Simulation summary

Y2Be2GeO7 (P-421m) | r²SCAN | net spin moment: 0.00 μB per atom
InGa₂N₃ (No. 36), start: r²SCAN | G0W0 from r2SCAN | smallest vertical quasi-particle gap at the G₀W₀ level with an r²SCAN reference: 2.28 eV | direct QP gap minus fundamental QP gap (G_0W_0 from r2SCAN): 0.00 eV
magnesium aluminium oxide spinel (No. 227), gap: HSE06, wavelength: 589, thickness: 500 | r2SCAN with independent particles and HSE06's gap, at 589 nm | index of refraction at λ = 589 nm (if hν is below the direct bandgap): 1.676 | refractive-index anisotropy Δn at 589 nm (when below the direct energy gap): 0.000
ScTi2Al5 (I4/mmm) | anisotropic Eliashberg theory in PBEsol | T_c obtained by solving the anisotropic Eliashberg equations: 0.0 K
La₄Ni₃Ir(0 0 1) surface (No. 25), NM calculation | r²SCAN | E_surf: 0.62 J/m2
Al₂GeSe (No. 122) | Meep, on r2SCAN+rVV10 with the gap of HSE06 | efficiency of one zone of a flat lens at a wavelength of 633 nm: 83.7 %
YPdGa (No. 62) | r²SCAN | v_F: 4.42 10⁵ m/s
SrAg2In5 (Immm), (100) surface | r²SCAN | E_surf: 0.62 J/m2
YHfZr₂N₄ (No. 160) | r²SCAN | density: 8.43 g/cc | formation energy with respect to competing phases: 25 meV per atom | E_coh per atom: 7.07 eV/atom | N(E_F): 0.29 per eV per atom
Y₄ZrRh₅(1 1 1) surface (No. 123) | r²SCAN | E_surf: 1.44 J/m2
CdZn4Se5 (I-4m2) | AMSET (on r2SCAN's bands) | μ_n (photodiode): 458.0 cm²/Vs | μ_h (photodiode): 29.8 cm²/Vs
Zr₃GaN(1 3 0) surface (No. 63) | r²SCAN | E_surf: 1.77 J/m2
Pr₁₂MgNi₆ (No. 204) | r²SCAN | bulk modulus K: 43 GPa
Na₂Mn₃O₇ (No. 2) | the spin-polarised Bethe-Salpeter equation (on G0W0's levels from HSE06) | lowest crystal-field (d-d) exciton energy calculated with the BSE: 2.25 eV
KSr₂BiO₅ (No. 71) | r²SCAN | formation enthalpy: -2.11 eV/atom
wurtzite-kesterite Ag₂ZnSiS₄ | r2SCAN+rVV10 | lowest Γ-point optical vibrational wavenumber: 33 1/cm | maximum zone-center phonon frequency with LO-TO splitting: 539 1/cm | largest eigenvalue of the static dielectric tensor: 8.5
Li₂Tl₂GeTe₄ (No. 42) | r2SCAN, of the electrons alone, at long wavelengths | real part of the refractive index: 3.165 | birefringence Δn: 0.188
KLa₂NbO₆(0 1 1) surface (No. 14) | r²SCAN | E_surf: 0.78 J/m2
Y2CoSi2 (C2/m) | r2SCAN+rVV10 | calculated band gap: 0.00 eV
ordered BeGeAs₀.₅P₁.₅ (No. 5), temperature: 300, mass of: Be, mass: 112.4 | Boltzmann equation in r2SCAN, with Be's mass set to 112.4 | κ_l,avg (300 K, BTE, r2SCAN, mass of one element modified): 32.67 W m⁻¹ K⁻¹ | largest principal value of the r2SCAN BTE lattice thermal conductivity tensor at 300 K with the mass of one element artificially altered: 34.73 W m⁻¹ K⁻¹ | lowest directional κ_L at 300 K (r2SCAN, phonon BTE, mass of one element altered): 31.12 W m⁻¹ K⁻¹ | r2SCAN-BTE phonon thermal conductivity anisotropy factor (highest/lowest direction) at 300 K after changing the atomic mass of one element: 1.12 | isotopically pure average lattice thermal conductivity at 300 K (r2SCAN, BTE, one element's mass changed): 33.32 W m⁻¹ K⁻¹ | average phonon linewidth-to-frequency ratio at 300 K from the r2SCAN Boltzmann transport equation with the mass of one element modified: 0.41 %
Ag₂HgGeSe₂S₂ (No. 5) | r2SCAN+rVV10 | formation enthalpy: -0.25 eV/atom
ScAlCO (R-3m), temperature: 300, bands: hse06, carriers: electrons, doping: 19 | strained cells' stresses (r2SCAN) | longitudinal elastic stiffness given to AMSET: 358 GPa
CeIr₂Sn₂ (No. 129) | r²SCAN | density: 11.71 g/cc | formation energy with respect to competing phases: 29 meV per atom | E_coh per atom: 5.58 eV/atom | N(E_F): 0.54 per eV per atom
Al₅Sb₃Te₃ (No. 25), temperature: 300 | Boltzmann equation in the hybrid HSE06 | HSE06-BTE ⟨κ_l⟩ at 300 K: 8.22 W m⁻¹ K⁻¹ | smallest principal value of the HSE06 BTE lattice thermal conductivity tensor at 300 K: 4.84 W m⁻¹ K⁻¹ | highest-to-lowest directional ratio of lattice thermal conductivity κ_l at 300 K obtained by solving the BTE with HSE06: 2.66 | average phonon linewidth as a percentage of frequency at 300 K from a BTE calculation at the HSE06 level: 0.47 % | relative weight of the Wigner coherence term in κ_lat at 300 K (BTE with the HSE06 hybrid functional): 0.65 %